First-principles data

With rev-vdW-DF2, we obtain for a bilayer of MoSiGeN4 (N-Ge-N-Mo-N-Si-N from the bottom) on MoSiGeN4 (N-Si-N-Mo-N-Ge-N from the bottom) in AbBcBbA AcCbCcA stacking (sites lettered from the bottom, anions in capitals) (remark: not checked against measurements) an energy relative to the AbBcBbA BaAcAaB stacking of 69.97 meV per unit cell and an interlayer spacing d (between the facing atomic planes) of 3.397 Å.